DFT results

BaMg2S3 in Immm by HSE06 hybrid DFT -> effective mass of electrons 0.44 m0
V5S4 in I4/m, Ni substituting for vanadium (7-fold site), 1 of 15 replaced by HSE06 hybrid DFT -> ΔE_sub 1.40 eV
Ta2Nb10Sn3As in Pmmm by DFT (PBEsol) -> DOS within ~0.4 eV of EF 0.993 states/eV per atom
(10-10) TiNb2C surface in P6_3/mmc, film thickness 10.6 Å by DFT (PBEsol) -> surface energy 2.75 J/m²
Ta3AsP2 in P-6m2 by MACE-MPA-0 (machine-learned potential) -> elastic modulus C44 148.9 GPa, polycrystalline Poisson's ratio ν (Hill average) 0.260, longitudinal wave velocity of the polycrystalline aggregate 5.423 km/s, transverse sound velocity vt of the polycrystalline aggregate 3.088 km/s, Debye temperature (elastic) 405.5 K
(100) Sr2Ag2Ga surface in C2/c, film thickness 10.0 Å by HSE06 hybrid DFT -> DOS within ~0.2 eV of EF 0.511 states/eV per atom
Ti2AlC in R3m by r2SCAN meta-GGA -> cell length a 3.049 Å, unit-cell parameter c 20.67 Å
TiRu3Al2 in Cmmm by DFT (PBEsol) -> DOS within ~0.2 eV of EF 0.690 states/eV per atom, GH 106.2 GPa, Hill Young's modulus EH 275.3 GPa, polycrystalline Poisson's ratio ν (Hill average) 0.296, longitudinal wave velocity of the polycrystalline aggregate 6.641 km/s, transverse sound velocity vt of the polycrystalline aggregate 3.576 km/s
TeAsI in P21/m, sheet, 1 layer by evGW0@r2SCAN -> computed minimum vertical band gap 2.265 eV
Al7As2Sb5 in Cm, neutral Al monovacancy (site 7 of 7), 42-atom supercell by r2SCAN meta-GGA -> avg. 1NN radial relaxation around the defect (+ outward, − inward) -0.265 Å, maximum host-atom displacement Δr_max 0.284 Å
ordered Zr2Ge0.5Si0.5 in P4/mcc, neutral Kr at an interstitial site, 24-atom host supercell, chemical potentials taken from the elemental phases by r2SCAN meta-GGA -> defect formation enthalpy ΔHf 9.19 eV
(10-10) Mg3Y2Cu surface in P6_3/mmc, film thickness 15.2 Å by r2SCAN meta-GGA -> surface energy 0.96 J/m²
Ge7Si4C3 in Cm, N substituting for C (site 1 of 3), 1 in 9 by DFT (PBEsol) (remark: doubtful: it relaxed to a cell whose proportions differ from the given one's by over 8%) -> DOS within ~0.4 eV of EF 0.132 states/eV per atom
Pd5AgP in P4/mmm, Pt substituting for Ag, 1 of 4 replaced by DFT (PBEsol) -> DOS within ~0.4 eV of EF 0.561 states/eV per atom
inverse perovskite Ti3InN, Rh substituting for Ti, 1 of 24 replaced by optB88-vdW (remark: doubtful: it includes the strain energy of another functional's geometry) -> ΔE_sub 1.09 eV
NbW6Mo5 in Immm, (001) surface, 20.1 Å film by r2SCAN meta-GGA (remark: doubtful) -> DOS within ~0.2 eV of EF 0.574 states/eV per atom